DFT results

Q: What does DFT (r2SCAN) give for cristobalite-type BAsO4 (I-4) (+1.2% biaxial strain in the (110) plane)?
A: The lattice constant a is 4.505 Å, the lattice constant c is 6.906 Å, the density is 3.549 g/cm³, the mean distance to the nearest neighbour is 1.510 Å, the shortest distance from O to its first shell of neighbours is 1.473 Å and the longest distance from O to its first shell of neighbours is 1.473 Å.
Experimentally, unstrained BAsO4 (tetragonal, I-4) has a = 4.467, c = 6.79 Å and a density of 3.64 g/cm³ (298 K).

Task: estimate the DFT (r2SCAN) result for orthorhombic B4AlSb3As2 (Imm2) (+1.5% [001] uniaxial strain).
Answer: lattice constant a 3.656 Å, lattice constant b 18.91 Å, lattice constant c 5.279 Å, density 5.329 g/cm³, mean distance to the nearest neighbour 2.209 Å and shortest distance from As to its first shell of neighbours 2.100 Å

Q: What does DFT (r2SCAN) give for tetragonal Ag2CuSbTe4 (I-42m)?
A: The lattice constant a is 6.230 Å, the lattice constant c is 12.91 Å, the density is 6.041 g/cm³, the mean distance to the nearest neighbour is 2.656 Å, the shortest distance from Cu to its first shell of neighbours is 2.577 Å and the longest distance from Cu to its first shell of neighbours is 2.577 Å.

Task: estimate the DFT (r2SCAN) result for Al2PAs (R-3m) (+1.6% biaxial strain in the (0001) plane).
Answer: lattice constant a 3.684 Å, lattice constant c 35.60 Å, density 3.807 g/cm³, mean distance to the nearest neighbour 2.572 Å, shortest distance from As to its first shell of neighbours 2.615 Å and longest distance from As to its first shell of neighbours 2.649 Å

Q: What does hybrid DFT (HSE06) give for Sr2ThCu2S5 (C2/m)?
A: The lattice constant a is 13.10 Å, the lattice constant b is 4.045 Å, the lattice constant c is 9.397 Å, the density is 5.096 g/cm³, the mean distance to the nearest neighbour is 2.515 Å and the β of the conventional cell is 114.6 °.

Q: What does DFT (r2SCAN) give for rhombohedral MgYScHfO6 (R3) (-2.4% (0001) biaxial strain)?
A: The lattice constant a is 5.308 Å, the lattice constant c is 14.50 Å, the density is 6.091 g/cm³, the mean distance to the nearest neighbour is 2.042 Å, the shortest distance from Hf to its first shell of neighbours is 2.019 Å and the longest distance from Hf to its first shell of neighbours is 2.150 Å.

Task: estimate the DFT (r2SCAN) result for L12 TiPt3 (Pm-3m).
Answer: lattice constant a 3.921 Å, density 17.44 g/cm³, mean distance to the nearest neighbour 2.772 Å, shortest distance from Ti to its first shell of neighbours 2.772 Å and longest distance from Ti to its first shell of neighbours 2.772 Å
Measurements on it find a = 3.898 Å (L1_2, 298 K).

Q: What does DFT (r2SCAN) give for orthorhombic Sn2Pb3Si3 (Cmm2) (-0.5% (001) biaxial strain)?
A: The lattice constant a is 8.732 Å, the lattice constant b is 8.825 Å, the lattice constant c is 6.396 Å, the density is 6.356 g/cm³, the mean distance to the nearest neighbour is 2.592 Å and the shortest distance from Si to its first shell of neighbours is 2.441 Å.

Task: estimate the DFT (r2SCAN) result for orthorhombic Cr2W (Fmmm).
Answer: lattice constant a 4.186 Å, lattice constant b 4.192 Å, lattice constant c 8.860 Å, density 12.30 g/cm³, mean distance to the nearest neighbour 2.536 Å and mean distance from Cr to its 8 nearest neighbours 2.550 Å

Q: What does DFT (r2SCAN) give for monoclinic HfZrNiS4 (Cm) (+2% (001) biaxial strain)?
A: The lattice constant a is 13.45 Å, the lattice constant b is 3.747 Å, the lattice constant c is 6.258 Å, the density is 5.500 g/cm³, the mean distance to the nearest neighbour is 2.367 Å and the shortest distance from Hf to its first shell of neighbours is 2.492 Å.

Task: estimate the DFT (r2SCAN) result for chalcopyrite CuInSe2 (I-42d) (+1.6% [110] uniaxial strain).
Answer: lattice constant a 5.851 Å, lattice constant c 11.55 Å, density 5.651 g/cm³, mean distance to the nearest neighbour 2.474 Å, shortest distance from Cu to its first shell of neighbours 2.425 Å and longest distance from Cu to its first shell of neighbours 2.431 Å
In experiments on unstrained CuInSe2 (chalcopyrite, I-42d), a = 5.79, c = 11.62 Å and the density is 5.65 g/cm³.

Task: estimate the DFT (PBEsol) result for WMoPd4 (P4/mmm).
Answer: lattice constant a 2.735 Å, lattice constant c 11.79 Å, density 13.29 g/cm³ and mean distance to the nearest neighbour 2.723 Å